Simulation summary

formula & symmetry & method & result \\
\hline
Cd$_{3}$Pb$_{3}$SSe$_{5}$ & P3m1 & r2SCAN & unit-cell parameter a 4.376 Å; lattice parameter c 23.88 Å; ρ$_{calc}$ 5.810 g/cc; average distance from each atom to its closest neighbor 2.745 Å \\
SbTeSe$_{4}$ & C2/m & RPA@r2SCAN & energy difference ΔE with respect to the P2/m ordered configuration 1.644 meV per atom \\